* GeSi3O8 [C2], -1.6% biaxial strain in the (100) plane: DFT-PBEsol strain energy 1.528 meV/atom, average of the two in-plane principal stresses (tension taken as positive) -0.663 GPa
* C, freestanding sheet, +1% in-plane biaxial strain: LCBOP (force field) strain energy 6.353 meV/atom, mean normal membrane stress (tension positive) 3.772 N/m
* tetragonal Cu2BaS2, +2% [100] uniaxial strain: RPBE strain energy 2.304 meV/atom, uniaxial tensile stress (negative in compression) 1.873 GPa
* WPI, freestanding sheet, +1.5% in-plane biaxial strain: DFT-PBE strain energy 4.270 meV/atom, mean normal membrane stress (tension positive) 1.322 N/m